First-principles data

TaCoIr (Cmmm, no. 65) | r2SCAN meta-GGA | density of states within about 0.4 eV of the Fermi level: 0.523 states/eV per atom | energy relative to the Pmmm order: -34.67 meV/atom